Computed values

mercury indium aluminum telluride HgInAlTe4 (I-4), +1.2% uniaxial strain along [110] by GGA-PBEsol → strain energy 0.575 meV/atom, uniaxial stress (+ tensile, − compressive) 0.520 GPa